First-principles data

According to r2SCAN+rVV10, Sc- and W-codoped o-HfO2 (Pca2₁), Sc at 6.25% and W at 3.12% of the cation sublattice (stress-free, one quasi-random Hf29Sc2WO64 cell) has a mean Z* of Sc of 4.04 e, a mean Z* of Hf of 5.22 e, a mean Z* of W of 6.65 e and a mean Z* of O of -2.60 e.
At the r2SCAN+rVV10 level, Sc-doped, O-deficient tetragonal ZrO2 (P42/nmc) with Sc on 6.25% of cation sites and compensating vacancies on 1.56% of O sites (clamped to the polar phase's (111) plane at +1% biaxial strain, in its own lowest orientation, one quasi-random Zr30Sc2O63 cell) shows a mean Z* of Sc of 3.97 e, a mean Z* of Zr of 5.39 e and a mean Z* of O of -2.69 e.